Calculated properties

Calculations on Al1 Ca1 Ga1 Pt2 (P4/nmm) (in the CaPt2AlSi lattice) with PET-MAD-S 1.6 (machine-learned potential) yield a bulk elastic modulus of 116 GPa. With HSE, we obtain for S5 Se1 Sn7 Te1 (R3m) (in the Pb7S5SeTe lattice) a computed band gap of 0.54 eV. With mBEEF, we obtain for ScPtNS (P4/mmm) a n(589 nm) of 1.659, a n(193 nm) of 1.815 and a k at 193 nm of 1.508. Calculations on Co1 Sn8 (P-62m) with AM05 (remark: doubtful) yield a DOS within ~0.2 eV of E_F of 0.504 states/eV per atom. Calculations on Ag1 Cu1 O1 (P21/m) with MACE-MPA-0 (machine-learned potential) yield a cell volume per atom of 15.7 Å³/atom. With HSE, we obtain for Ga1 Pd6 Zr1 (Amm2) (biaxially strained by +1.5% in the (001) plane) a computed band gap of 0.00 eV. Calculations on Co2 Fe1 Mn1 Ni1 (Fmm2) (+2.4% biaxial strain in (001), no Poisson relaxation) with GGA-PBEsol yield a mean NN distance of 2.420 Å, a minimum distance from Co to its nearest neighbors of 2.415 Å and a distance from Co to its farthest first-shell neighbor of 2.450 Å. Calculations on C1 Nb3 Sn1 (Cmcm) with GGA-PBEsol yield a ΔE_f of -0.45 eV per atom. Calculations on ordered Zr0.25Ti0.75Se3 (Cm) ([100] axis strained uniaxially by +1%) with GFN1-xTB (tight binding) yield a computed band gap of 0.00 eV. With PET-OMat-S (machine-learned potential), we obtain for Pt3 Ti2 (Cmcm) an arithmetic mean of the Voigt and Reuss shear moduli of 51.98 GPa, a Young's modulus (Voigt–Reuss–Hill average) of 142.6 GPa, an isotropic Poisson ratio (VRH) of 0.371, a longitudinal wave velocity of the polycrystalline aggregate of 4.223 km s⁻¹, a polycrystalline transverse sound velocity of 1.909 km s⁻¹ and a θ_D from the mean sound velocity of 255.1 K. Calculations on At3 P1 (R-3) (biaxially strained by -0.75% in the (0001) plane) with r2SCAN+D3(BJ) yield a computed band gap of 1.79 eV. Calculations on La3 S7 Ta1 (Cmcm) (+3% biaxial strain in (001), no Poisson relaxation) with M06-2X yield a computed band gap of 4.43 eV. With HSE, we obtain for Cu4 Sc1 Y1 Zr6 (Amm2) a computed band gap of 0.00 eV. Calculations on Pt1 S3 Se1 Zr1 (Cm) with r2SCAN+D3(BJ) yield a ΔE_f of -1.06 eV per atom. With r2SCAN+SOC, we obtain for Au9CuAg2 (Cmmm) a DOS within ~0.4 eV of E_F of 0.271 states/eV per atom. Calculations on Co3 Fe2 Ni1 Pt2 (I-4m2) with HSE yield a computed band gap of 0.00 eV. Calculations on Cu3 F8 Se1 (C222) with MS1 (remark: doubtful: it includes the strain energy of another functional's geometry) yield a ΔE_f of -1.26 eV per atom. Calculations on HgGe3C2 (P3m1) with PET-MAD-S 1.6 (machine-learned potential) yield a cell volume per atom of 16.9 Å³/atom. With HSE, we obtain for Mo1 Nb1 Te4 (P-3m1) (biaxially strained by +2% in the (0001) plane) a computed band gap of 0.00 eV. Calculations on Al1 As5 B4 (Imm2) with MACE-MPA-0 (machine-learned potential) (remark: without LO-TO splitting) yield a highest optical phonon frequency at Γ of 495 1/cm. With r²SCAN, we obtain for La2PtAu (Pmc21) a crystallographic density D_x of 10.55 g cm⁻³, a mean NN distance of 3.053 Å, a lattice parameter along the a axis of 4.759 Å, a b-axis lattice constant of 5.871 Å, a unit-cell edge length c of 7.544 Å and a mean Au-site bond distance (CN = 9) of 3.143 Å. Calculations on Ge11 Si2 Sn1 (R3m) with r²SCAN yield a ΔE_f of 0.04 eV per atom. With PET-OMAD-S+D3(BJ) (machine-learned potential), we obtain for Cu2I4BrCl (Pm) a cell volume per atom of 27.3 Å³/atom. With GGA-PBEsol, we obtain for B2 C1 Ni2 U1 (I4/mmm) ([110] axis strained uniaxially by +2.25%) a DOS within ~0.4 eV of E_F of 1.018 states/eV per atom, a highest spin moment of any atom of 1.085 Bohr magnetons, a ΔE vs. the undeformed cell of 5.697 meV atom⁻¹ and an applied uniaxial stress (σ > 0 for tension) of 7.225 GPa. With SevenNet-l3i5 (machine-learned potential), we obtain for Cs4 Cu1 K1 O2 Te1 (P4/mmm) a bulk elastic modulus of 17 GPa. Calculations on Ba2 O9 Sr1 Ti1 Zr2 (P-3m1) (in the Ba2SrZr2PbO9 lattice) with G0W0+BSE yield a ground-state direct-exciton binding energy of 0.833 eV, an energy of the lowest optically active exciton of 3.721 eV and a n at 589 nm including e–h interaction of 2.251. Calculations on Al4 Rh1 Sc1 Sn1 (P4/mmm) (biaxially strained by -0.5% in the (100) plane) with HSE yield a cell volume per atom of 17.7 Å³/atom. With GGA-PBEsol, we obtain for neptunium monophosphide (NpP) (Pm-3m) a cell volume per atom of 18.2 Å³/atom. With PET-OMat-S (machine-learned potential), we obtain for Al5 Mn3 (Cmmm) (biaxially strained by -0.75% in the (001) plane) a cell volume per atom of 13.7 Å³/atom. Calculations on Hf1 Re2 S3 Se2 Te1 (Cm) (biaxially strained by -0.8% in the (001) plane) with r2SCAN+rVV10 yield a distance from Re to its farthest first-shell neighbor of 2.676 Å and a strain component in the direction normal to (001) of 0.561 %. Calculations on Ag1 In3 P2 Se2 (P-4m2) with r²SCAN yield an average electron effective mass of 0.06 m_e. Calculations on Ti2WAl2 (C2/m) (+2.4% biaxial strain in the (001) plane, other dimensions held) with HSE yield a computed band gap of 0.00 eV.